Computed values

We ran DFT (PBEsol) on neutral Nb on the Ge site (next to 3 Nb and 6 Pd) in PdNbGe (P-62m) (relative to the pure elements, supercell of 27 atoms) and found that its energy of formation is 2.53 eV.

When the neutral Cl vacancy in a sheet of MoCu<sub>2</sub>Cl<sub>6</sub> (relative to the pure elements, supercell of 36 atoms) is calculated with r2SCAN+D3(BJ) (remark: doubtful: it includes the strain energy of another functional's geometry), the energy of formation is 2.03 eV.

When neutral Al on the Ag site (next to 8 Ag and 4 Al) in AlAg (C2/m) (Ag-rich environment, 24 atoms per supercell) is calculated with DFT (PBEsol), the energy of formation is 0.50 eV.

We ran r2SCAN+SOC on a neutral Nb vacancy (site 5 of 6) in Nb3Se5 (P1) (48-atom cell, Nb-rich) (remark: doubtful: it includes the strain energy of another functional's geometry) and found that its energy of formation is 3.80 eV.